## Ti(N(CH₃)₂)2 adsorbed on a (110)-oriented, aluminum-terminated Al₃Ti substrate
RPBE//rev-vdW-DF2 results
remark: the same calculation in rev-vdW-DF2 missed its lab check
E_f (vs. Ti(s), CH₄(g), NH₃(g), H₂(g)): 3.24 eV

## an adlayer of atomic N on Rh(211), 1.07 nm² cell
rev-vdW-DF2 results
remark: the surface itself rearranges; at best metastable in rev-vdW-DF2
work function at an adsorbate density of 16.9 nm⁻²: 6.09 eV
average Bader charge per adsorbate at a coverage of 16.9 nm⁻²: -0.68 e

## amorphous InGaZnO_x (In/Ga/Zn molar ratio 1/3/2), In atom (bonded to 4 O and 1 H; to 5 O without the defect; 1.98 Å from the defect) at an O vacancy holding one H (charge +1; as H on metal; the missing O was bonded to 2 In, 1 Ga and 1 Zn; nearest metals Ga at 1.7 Å, In at 2.1 Å, In at 2.6 Å, Zn at 2.6 Å and Ga at 3.7 Å)
r²SCAN results
remark: not checked against measurements; a learned potential made the glass; without the cell's charged background, about 0.2 eV higher per unit of positive charge; with the core hole its sign may differ
initial-state chemical shift of the In 1s binding energy from its mean in the defect-free film: 0.85 eV
In 1s binding energy shift in the initial-state approximation, relative to the same atom without the defect: 0.53 eV

## diamond cubic Si (space group Fd-3m), Ga on Si's site next to interstitial C, in its lowest form at each charge
r²SCAN results
min eig(P_ij), elastic dipole tensor, q = -1, E_F − E_VBM = 0 (positive for expansion): -6.1 eV
middle eigenvalue of the elastic dipole tensor, charge state -1, E_F at the valence band maximum (positive for lattice expansion): 6.3 eV
largest eigenvalue of the defect force-dipole tensor at charge -1, with the Fermi level at the valence band edge (positive when the defect expands the lattice): 17.4 eV

## gaseous VCl3(NMe2), name: trichloro(dimethylamido)vanadium
ωB97M-V//ωB97X-D3(BJ) results
remark: spin-contaminated
V 3d contribution to the orbital from which the electron is removed in vertical ionisation: 77 %
Cl 3p contribution to the orbital from which the electron is removed in vertical ionisation: 18 %
root-mean-square radius of the orbital emptied on vertical ionisation: 1.3 Å

## wurtzite AlN with Mg on 8.33% of the cation sites and Hf on 8.33% of the cation sites, (0001) film at +3% biaxial strain, one quasi-random Al40Mg4Hf4N48 cell
HSE06 on r2SCAN+rVV10 geometries results
remark: this method missed its lab check
theoretical E_gap (counting any defect levels): 3.83 eV

## clean β-Si₃N₄(0001) surface, band of the rock of CH3 bonded to C (mixed with the C-C stretch of CH3 bonded to C; the 3rd highest in wavenumber of 4 such; 5 modes per cell) at the reacting site after the step Hf(NEtMe)4 → Hf(NEtMe)3* + NEtMe*, 1.5 nm² cell
GGA-PBEsol results
remark: not checked against measurements; the product may have lower forms; rough, from few k-points
I_IR per cell (in-plane, x + y): 100 km/mol

## amorphous HfO₂ with 6.7 OH/nm², inhibitor layer of pivalic acid (bound by tBuCOOH + OH* → C5H9O2* + H2O), 1.19 nm² cell, 0.8 molecules per nm²
r2SCAN+rVV10 results
remark: one patch of a glass that a learned potential made
van der Waals footprint of the molecules as a fraction of the surface area: 0.24
diameter of the largest pinhole in the layer: 8.8 Å
mean z_top of the molecules above the surface: 5.3 Å

## clean rutile TiO₂(110) surface, etch step CH2F2(g) → CH2F (on 1 O and 1 Ti) + F (on 1 Ti) (CH2F2 breaking its C-F bond), 1.15 nm² cell
HSE06-D3(BJ)//r2SCAN+rVV10 results
remark: not checked against measurements; sensitive to the slab's thickness
forward activation barrier starting from the adsorbed reactant: 1.65 eV
saddle-point energy relative to the separated reactants: 0.99 eV
activation barrier in the reverse direction: 2.84 eV
overall energy barrier (largest energy rise from any state to any later state): 1.65 eV

## Re(0001) with a terrace Cl coverage of 1.0 nm⁻², etch step *ReCl2 + *Cl → ReCl3(g) (the Re is an adatom, and takes Cl from the terrace), 1.05 nm² cell
r2SCAN+rVV10 results
change in zero-point energy from initial state to transition state: -0.01 eV

## amorphous indium zinc oxide with an atomic In:Zn ratio of 1:5, O atom (bonded to 2 In and 2 Zn; 3.10 Å from the defect) at an O vacancy (charge +2; the missing O was bonded to 3 In; nearest metals In at 2.1 Å, In at 2.3 Å, In at 2.9 Å, Zn at 2.9 Å and Zn at 3.1 Å)
r²SCAN results
remark: such values missed their lab check; a learned potential made the glass; includes a lasting rearrangement of the glass
¹⁷O NMR quadrupolar coupling parameter C_Q: -2.06 MHz
EFG asymmetry parameter η: 0.38

## wz-ZnO with 4.17% of the O sites vacant and no compensating defects, stress-free, Zn48O46 cell, uniform polarization reversal through the layered hexagonal structure
r2SCAN+rVV10 results
saddle-point volume per cation site: 22.13 Å³
transition-state c/a ratio: 1.319
theoretical E_gap (at the transition state): 1.58 eV